LDA predicts that MoW₃S₂Se₆ in Pm (+1.5% uniaxial deformation along [010]) has a cell volume per atom of 19 A^3/atom.
GGA-PBE gives Bi2Pb2O7 in Fd-3m (remark: doubtful: the average over energy may be far from the value at the Fermi level itself, and can even change the other way) an electronic density of states near the Fermi level (within about 0.4 eV) of 0.352 states/eV per atom.
HSE06@PBE predicts that AlInN2 in R-3m has a theoretical direct band gap of 3.717 eV. In experiments on Al0.5In0.5N (alloy, wurtzite, P63mc), the optical gap is 2.56 eV (film, sputtered on sapphire, degenerate n-type 10^20-10^21 cm-3, Burstein-Moss shifted).
GGA-PBEsol predicts that cubic double perovskite MoZnSr₂O₆ (+2.25% equibiaxial strain in (110), other strain components zero) has an average nearest-neighbor distance ⟨d_NN⟩ of 2.113 Å, a minimum distance from O to its nearest neighbors of 1.919 Å and a longest O bond length in the first coordination shell of 2.118 Å.
vdW-DF2 gives NaAgBr2 in P3m1 an electron effective mass m* of 0.30 m_0.
GGA-PBE gives BAl₇N₈ in P3m1 a theoretical direct band gap of 3.915 eV.
vdW-DF-cx gives K₂ClBr in R3̄m a cell volume per atom of 34 A^3/atom.
MACE-MPA-0 (machine-learned potential) gives V₂Nb₃TaN₆ in P3m1 ((0001) biaxial strain, ε = -0.75%) a cell volume per atom of 10 A^3/atom.
r²SCAN+D3(BJ) predicts that Bi2Te3-type In2Te3 in R-3m (on the lattice of Sb2Te3) has an average nearest-neighbor distance ⟨d_NN⟩ of 2.941 Å and an average distance from the In site to its 6 nearest neighbors of 3.029 Å.
SevenNet-l3i5 (machine-learned potential) predicts that CuPt-ordered AlGaAs₂ (-0.75% uniaxial deformation along [0001]) has a cell volume per atom of 24 A^3/atom.
rSCAN predicts that Al₂GaScN₄ in P3m1 has an electron effective mass m* of 0.94 m_0.
GGA-PBE predicts that Zr₂ScNaO₆ in P4/mmm (remark: doubtful) has an electron effective mass m* of 0.79 m_0.